{"compound": "RbSO4F", "space_group": "P-1", "system": "P substituting for O (site 4 of 4), 1 in 16", "method": "r2SCAN+rVV10", "total magnetization of the cell [μB]": 1, "maximum spin magnetic moment on a single atom [μB]": 0.209}
{"compound": "alpha-Rb2Te", "space_group": "Pnma", "system": "(010) surface, 11.0 Å film", "observed": "Rb2Te (phase not stated): electron affinity 0.5 eV", "method": "HISS", "EA [eV]": 1.37}
{"compound": "tetragonal barium bismuth selenide (Ba₈Bi₅Se)", "space_group": "No. 82", "system": "neutral Ba self-interstitial (Baᵢ), 28-atom cell, from the pure elements", "method": "r2SCAN", "ΔEf [eV]": -0.30}
{"compound": "tetragonal copper titanium germanide (CuTiGe)", "space_group": "No. 139", "system": "(001) surface plane, 13.0 Å film", "method": "PBEsol", "calculated band gap Eg [eV]": 0.00}
{"compound": "triclinic GeSi₇C₂", "space_group": "No. 1", "method": "GFN1-xTB (tight binding)", "remark": "doubtful: so small a gap may close between the k-points", "calculated band gap Eg [eV]": 0.08}
{"compound": "monoclinic intermetallic Ca₃PdZn₈", "space_group": "No. 12", "method": "PBEsol", "remark": "doubtful: it relaxed to a cell whose proportions differ from the given one's by over 8%", "compression modulus [GPa]": 70}
{"compound": "orthorhombic PbO₂ (lead dioxide)", "space_group": "No. 62", "observed": "PbO2 (P42/mnm): formation enthalpy -276.65 kJ/mol (298 K)", "method": "r2SCAN", "E_form [eV per atom]": -0.93}
{"compound": "orthorhombic Ga₂NP", "space_group": "No. 26", "method": "v2-sregTM", "calculated band gap Eg [eV]": 0.34}